First-principles data

DD-PBE0 on HSE06 geometries run on β-trisilicon tetranitride, defect pair of titanium substituting for silicon and interstitial hydrogen (Ti(Si)–H(i)), charge 0, spin 1/2, about Cs symmetry, nucleus: Si with 4 N at 1.67 to 1.75 Å, 3.02 Å from the atom with the most spin, mean of 2 alike (remark: the isotropic part lacks core polarization) finished: isotropic ²⁹Si hyperfine parameter A_iso = -14.3 MHz, anisotropic HF interaction constant b for ²⁹Si (defined by A∥ = a + 2b) = -1.26 MHz
DD-PBE0 on HSE06 geometries run on diamond cubic Si (Fd-3m), Ta on Si's site, charge 0, spin 1/2, about D2d symmetry, nucleus: Si with 4 Si at 2.35 to 2.36 Å, 3.9 Å from the atom with the most spin, mean of 8 alike (remark: the isotropic part lacks core polarization) finished: isotropic ²⁹Si hyperfine parameter A_iso = -35.9 MHz, anisotropic HF interaction constant b for ²⁹Si (defined by A∥ = a + 2b) = -1.16 MHz
PBEsol on HSE06 geometries run on 4H-carborundum (P63mc, No. 186), defect pair of fluorine substituting for carbon and a silicon-site vacancy (F(C)–V(Si)), 4H polytype, charge +2, spin 3/2, on the hexagonal site of Si and the quasi-cubic site of C, about Cs symmetry, nucleus: Si with 4 C at 1.84 to 1.89 Å, 1.84 Å from the atom with the most spin (remark: a state with opposed spins is lower; not HSE06's ground state; the isotropic part lacks core polarization) finished: isotropic ²⁹Si hyperfine parameter A_iso = 8.93 MHz, anisotropic HF interaction constant b for ²⁹Si (defined by A∥ = a + 2b) = 0.12 MHz
r2SCAN on HSE06 geometries run on sinoite (disilicon dinitride oxide), iron substituting for silicon (Fe(Si)), charge -2, spin 2, about C1 symmetry, nucleus: Si with 1 O at 1.64 Å and 3 N at 1.64 to 1.75 Å, 3.04 Å from the atom with the most spin (remark: the isotropic part lacks core polarization) finished: isotropic ²⁹Si hyperfine parameter A_iso = 2.73 MHz, anisotropic HF interaction constant b for ²⁹Si (defined by A∥ = a + 2b) = -0.49 MHz